Simulation summary

bond cleavage in adsorbed SiBr4 yielding SiBr3* + Br* on the Mo/Si termination of tetragonal MoSi2(110) by RPBE//rev-vdW-DF2 (remark: not checked against measurements) -> reaction energy relative to isolated adsorbed species, without coadsorbate interactions -0.61 eV
Ru [P63/mmc], Co randomly substituted for Ru, c = 3.1/100 per lattice site, FM starting guess by r2SCAN on PBEsol geometries (remark: this functional tends to overestimate metals' moments) -> DOS at EF 0.84 states/(eV atom)
loss of one Br atom from adsorbed MoOBr2 to the surface, forming MoOBr* and Br*, on Si-terminated Mo5Si3(110) by r2SCAN+rVV10//rev-vdW-DF2 (remark: this method puts whole depositions too far uphill) -> reaction energy relative to isolated adsorbed species, without coadsorbate interactions -0.07 eV
w-AlN, S at the N position paired with Mg at the Al position, charge +1, spin 1/2, about Cs symmetry, nucleus: S with 3 Al at 2.19 to 2.22 Å and 1 Mg at 2.35 Å, part of the defect, 3.16 Å from the atom with the most spin by r2SCAN on HSE06 geometries (remark: the sign means little, as η is near 1) -> quadrupole coupling constant (QCC) eQV_zz/h for sulfur-33 -3.72 MHz
sinoite (Si2N2O), Mn at the Si position, spin magnetic moments of 2 and 3 μB in charge states +1 and 0, respectively by HISS (remark: this method missed its lab check) -> transition level ε(1+/0) measured from the VBM 1.08 eV, transition level ε(1+/0) measured down from the CBM 6.35 eV
β-Si3N4(0001) with 6.0 Cl and 6.0 NH per nm², etch step (*N)SiCl3 + Cl2(g) → *NCl + SiCl4(g) (Cl2 breaking the last Si-N back bond; once the site has reacted with 2 HCl), 1.50 nm² cell by r2SCAN+rVV10 (remark: includes the strain of a crowded layer; one edge is a state of the slab's back) -> highest occupied level of the slab relative to the vacuum level before reaction -6.51 eV, vacuum-aligned LUMO level of the starting slab -1.90 eV, position of the slab's highest occupied electronic level after the step and loss of any gaseous product (vacuum level set to zero) -6.34 eV
iPr-amd adsorbed on Al-terminated Ni2Al3(10-11), iPr-amd: N,N'-diisopropylacetamidinate by optB88-vdW//rev-vdW-DF2 (remark: the same calculation in rev-vdW-DF2 missed its lab check) -> ΔE_form with CH4, NH3 and H2 gases as the energy reference 3.99 eV
interstitial H near the interface of amorphous SiO2 on β-Ga2O3(-201), 5.2 Å into the β-Ga2O3 from interface 1, bonded to 1 O at charge +1, bonded to 1 Ga at charge -1 by TASK (remark: one site in one model; a metastable level in HSE06; the H stays a proton, with its electrons on the stack's own atoms; the same calculation in HSE06 missed its lab check) -> (0/-1) trap energy level above the β-Ga2O3 valence band (ET − EV) 2.30 eV
tetragonal (P42/nmc) ZrO2 with Al on 12.5% of the cation sites and compensating vacancies on 3.12% of the O sites, clamped to the polar phase's (111) plane at -2% biaxial strain, in its own lowest orientation, one quasi-random Zr28Al4O62 cell by r2SCAN+rVV10 (remark: the tetragonal cell is distorted, and is tetragonal only on average) -> effective coordination number of aluminum 4.2, mean bond length of aluminum atoms 1.814 Å, effective coordination number of zirconium 6.6, mean bond length of zirconium atoms 2.140 Å, effective coordination number of oxygen 3.1, mean bond length of oxygen atoms 2.084 Å
the gas-phase oxidative addition RuCl2(CO)2 + N2H4 → Ru(NH2)2Cl2(CO)2 by r2SCAN-D4//ωB97X-D3(BJ) (remark: the same calculation in ωB97M-V missed its lab check on transition metals' reaction enthalpies) -> ΔH_rxn at 298 K -109.1 kJ mol⁻¹
α-Al2O3 (0001) (hydroxylated, bridging OH: 15.3 nm⁻²), Al atom (bonded to 3 O and Al of the surface) of the adsorbed product of the step O-H* + (O)2AlEt* → (O)3Al* + C2H6 (earlier: AlEt3 monomer binds at O-H and loses Et as C2H6, then the grafted group loses Et as C2H6 to another O-H), adsorbed at a surface density of 0.73 × 10¹⁴ per cm² by r2SCAN+rVV10 (remark: the product may have lower forms) -> distance from Al to the nearest surface O atom 1.72 Å, d_max(Al–O_surf) 1.74 Å, length of the Al–Al bond to the surface 2.68 Å, height above the topmost non-hydrogen atom of the adsorbate-free surface -0.5 Å
O-deficient site (V_O) with 2 H added, close to the a-HfO2/a-SiO2 interface, at a depth of 2.0 Å in amorphous HfO2 from interface 1 by TASK (remark: one site in one model; the passivant doesn't stay bonded at the defect; the defect moves or rebonds away from this site; an unsure charge correction; the same calculation in HSE06 missed its lab check) -> Et − Ev (+4/+2), a-HfO2 1.78 eV
antimony cluster (n = 2) on a monolayer MoTe2 support, most favorable lying-down configuration by r2SCAN+rVV10 -> shortest Sb-Sb bond length in the cluster 2.49 Å, min. distance to a surface tellurium atom 3.73 Å, Bader net charge on the supported cluster (positive = electron-deficient) 0.00 e, Hirshfeld-partitioned net spin moment on the supported cluster 0.0 μB, cluster–support adhesion energy, E_adh (gas-phase cluster fixed in the adsorbed geometry as reference, positive for binding) 0.39 eV
Zr(CH3CH(CH2)CH3)Cl3 adsorbed on Al-terminated D023-ZrAl3(110) by rev-vdW-DF2 -> longest intra-adsorbate C-C bond length 1.55 Å, largest Zr-Cl bond length inside the adsorbate 2.57 Å
a-In–Ga–Zn–O with cation ratio In:Ga:Zn = 3:2:1, O atom (bonded to 1 In and 2 Ga; 3.03 Å from the defect) at an O vacancy holding one H (charge -1; as H on metal; the missing O was bonded to 2 In, 1 Ga and 1 Zn; nearest metals Zn at 1.8 Å, Ga at 2.0 Å, In at 2.2 Å, In at 2.6 Å and In at 3.3 Å) by r2SCAN meta-GGA (remark: not checked against measurements; a learned potential made the glass; it may ionize in a larger cell; metals trap two of the electrons, and in HSE06 such forms are almost never as stable as charge +1; includes a lasting rearrangement of the glass; without the cell's charged background, about 0.2 eV higher per unit of positive charge; with the core hole its sign may differ) -> O 1s BE shift (initial state only) vs. mean O BE of the defect-free film 0.08 eV, O 1s BE shift (initial state only, same atom, defective minus pristine) 0.00 eV
chlorinated m-HfO2(-111), Cl areal density 9.2 × 10¹⁴ cm⁻², ligand transfer Cl* + HI → I* + HCl, which hands I to a top Hf atom (originally bonded to 4 O and 3 Cl), lateral cell area of 1.31 nm² by rev-vdW-DF2//r2SCAN+rVV10 (remark: not checked against measurements; a far lower form of the product probably exists; includes the strain of a crowded layer; the product has a lower form) -> reaction energy at infinite separation of both reactants and products 1.51 eV, reaction energy of the product desorption step 0.58 eV
HfZrO4 [Pc], W at the Hf position paired with Sr at the Hf position, polar orthorhombic phase, Hf and Zr in alternate (001) planes, charge -2, spin 1, about C1 symmetry, nucleus: Zr with 7 O at 2.04 to 2.25 Å, 3.43 Å from the atom with the most spin by PBEsol on HSE06 geometries -> Voronoi atomic spin population ρ 0.011 electrons
CuAu-I ordered InGaAs2, vacant As site paired with Si at the Ga position, In and Ga in alternate (001) planes (the real alloy is mostly random), charge 0, atom: In with 3 As at 2.69 to 2.76 Å and 1 In at 2.95 Å, 2.1 Å from the defect by r2SCAN meta-GGA (remark: the vacancy's electrons may be shared out unevenly) -> In Bader charge q (ground state) 0.54 e, Bader charge difference Δq of In (defective minus pristine crystal) -0.17 e
Mo2C [Pbcn], vacancy-assisted Ge migration, on the Mo site, paired with a V_Mo, axes a < c < b by PBEsol on r2SCAN geometries (remark: not checked against measurements) -> vacancy–solute binding energy, positive for attraction 1.03 eV
C diffusion along the coherent interface of Cu(111) with two sheets of h-BN, periodic interface cell with 1:1 surface cells, 0° between the lattices, BN strain 0.7% × 0.7% by rev-vdW-DF2 (remark: the same calculation in r2SCAN missed its lab check; an idealized interface) -> excess energy of C on a substitutional site over the most favorable C configuration there 0.70 eV, energy of the C interstitial relative to the lowest-energy C configuration there 0.00 eV
individual W adatom on Al(111) at +3% (tensile) in-plane biaxial strain by transition-state theory on r2SCAN+rVV10 (remark: not checked against measurements; functionals disagree on its spin; the prefactor is assumed, and may be tenfold off) -> exchange frequency per pathway with a surface atom at 25 °C 1.1e+09 s⁻¹, exchange frequency per pathway with a surface atom at 100 °C 7.8e+09 s⁻¹, exchange frequency per pathway with a surface atom at 250 °C 7.9e+10 s⁻¹, exchange frequency per pathway with a surface atom at 400 °C 3.1e+11 s⁻¹
gas-phase proton-transfer reaction SiCl(CH3)(NH2)2 + NH3 → SiCl(NH2)3 + CH4 by ωB97M-V//ωB97X-D3(BJ) (remark: this method missed its lab check on activation energies) -> enthalpic barrier at 298 K from infinitely separated reactants along the singlet reaction path 154.5 kJ mol⁻¹
a-In–Ga–Zn–O with cation ratio In:Ga:Zn = 2:1:3, O atom (neighbours Ga at 1.82 Å (which has 5 O), In at 2.09 Å (5 O), In at 2.17 Å (5 O)), pristine structure from quench run 2, 1 eV line broadening, absolute energy scale set by the measured peak of ZnO by r2SCAN with half a core hole (remark: not checked against measurements; a learned potential made the glass) -> maximum cross-section σ_max of the 1st of 3 O K-edge absorption peaks 0.84 Mb, O K-edge XAS intensity at the top of peak 2 of 3 (as a cross section) 0.95 Mb, O K-edge XANES intensity at the top of peak 3 of 3 (as a cross section) 0.74 Mb
clean (100) facet of the cubic polymorph of TaN (distorted structure), surface Ta atom (bonded to 5 N, and to C of the adsorbate; 0.5 Å below the adsorbate-free surface's top heavy atom) beside intact adsorbed acetone, adsorbed at a surface density of 0.65 × 10¹⁴ per cm² by PBEsol ΔSCF on r2SCAN+rVV10 geometries (remark: its lab check passed, but had no case like this; the thin slab distorts; the surface is metastable, as it has a lower form; the slab is probably too thin, so it may be 0.4 eV off; its calibration, in a metal, may not carry over) -> Ta 4f7/2 binding energy (referenced to the Fermi level, calibrated to one measured line) 23.37 eV